Simulation summary

formula & space group & theory & bulk modulus [GPa] \\
\hline
Ta4NbIr5 & P4/mmm & PET-OMat-S (machine-learned potential) & 257 \\